AgO (P42/mmc)
functional: optB88-vdW
DOS near E_F (about ±0.4 eV): 0.489 states/eV per atom

tetragonal YPtZn (I4mm, no. 107), Cu atom occupying a Zn lattice site, 20% Cu
functional: r²SCAN
DOS near E_F (about ±0.4 eV): 0.354 states/eV per atom

Ge3H, nanosheet
functional: r²SCAN+D3(BJ)
calculated E_g: 0.76 eV

rhombohedral SbI3, Ge atom occupying a Sb lattice site, under -0.5% of biaxial strain in the (0001) plane, 1 in 8
functional: PBE+D3(BJ)
net μ_spin per cell: 0.997 Bohr magnetons
highest spin magnetic moment among all atomic sites: 0.133 Bohr magnetons

Si3CGe2 (P3m1), neutral Ge vacancy (site 2 of 2), 24-atom cell
functional: DFT-LDA
mean outward NN displacement Δr around the defect: -0.488 angstrom
max. displacement of host atoms: 0.553 angstrom

TaSiC2 (R3m), neutral C vacancy (next to 3 Si and 1 Ta), 28-atom cell
functional: PW91
DOS near E_F (about ±0.4 eV): 0.350 states/eV per atom

SnBiSbTe4, nanosheet
functional: GGA-PBEsol
E_vac − E_CBM: 4.48 eV

(001) diamond-cubic Ge surface (Fd-3m, no. 227), 10.0 Å film, hydrogen-capped
functional: GGA-PBEsol
ionization energy: 4.71 eV

MnNiCl4, sheet
functional: r²SCAN
ionization energy: 6.54 eV

monoclinic AgAu3Hg4Te4I4 (Pm, no. 6)
functional: PET-OMAD-S (machine-learned potential)
bulk modulus K: 26 GPa

cubic Sc6B2TlSn (Fm-3m, no. 225)
functional: PET-OMat-S (machine-learned potential)
bulk modulus K: 84 GPa

tetragonal ordered Cs0.5Li0.5Br0.5Cl0.5 (P4/nmm, no. 129)
functional: GGA-PBE
enthalpy of formation: -1.84 eV atom⁻¹